Simulation summary

When orthorhombic ordered Au2Se2.5S0.5 (Pmmn) is calculated with r²SCAN, the ΔH_f is 0.09 eV atom⁻¹.
We ran r²SCAN on triclinic AlGd3O6 (P-1) and found that its ΔH_f is -3.48 eV atom⁻¹.
When tetragonal AgAlCd2Te4 (I-42m) is calculated with HSE06, the ΔH_f is -0.55 eV atom⁻¹.
We ran r²SCAN on CsScMo2O8 (P-3m1) and found that its ΔH_f is -2.59 eV atom⁻¹.
When orthorhombic As3Ga3In2S3 (Pmm2) is calculated with HSE06, the ΔH_f is -0.54 eV atom⁻¹.
We ran r2SCAN+rVV10 on orthorhombic sodium aurate (NaAuO2) (Cmcm) and found that its ΔH_f is -0.86 eV atom⁻¹.
Experimentally, TiC (Fm-3m) has a formation enthalpy of -184.1 kJ/mol (NaCl type, 298 K). We ran r2SCAN+rVV10 on rock-salt TiC (Fm-3m) and found that its ΔH_f is -1.01 eV atom⁻¹.
We ran r²SCAN on Ba2TaN3 (C2/c) and found that its ΔH_f is -1.32 eV atom⁻¹.
When tetragonal AgGaS4Zn2 (I-42m) is calculated with HSE06, the ΔH_f is -0.80 eV atom⁻¹.
When rhombohedral C3NY8 (R-3m) is calculated with r²SCAN, the ΔH_f is -0.63 eV atom⁻¹.
When orthorhombic CdFe2Sc6 (Immm) is calculated with r²SCAN, the ΔH_f is -0.08 eV atom⁻¹.
We ran r²SCAN on tetragonal Ag2GeMgS4 (I-4) and found that its ΔH_f is -0.65 eV atom⁻¹.
When NaCrSe2 (R-3m) is calculated with r²SCAN, the ΔH_f is -1.10 eV atom⁻¹.
We ran r2SCAN+rVV10 on hexagonal AuSb (P6_3/mmc) and found that its ΔH_f is 0.03 eV atom⁻¹.
We ran HSE06 on SrCa2Ti2O7 (Cmc21) and found that its ΔH_f is -3.22 eV atom⁻¹.
When CaMg4Ag2 (P42/mnm) is calculated with r²SCAN, the ΔH_f is -0.18 eV atom⁻¹.